Simulation summary

At the r2SCAN+rVV10 level, SnAs2 in Pbam shows a ρ of 5.49 g/cm3, a decomposition energy ΔEd (compound minus competing phases) of 18 meV/atom and an E_coh of 3.25 eV/atom.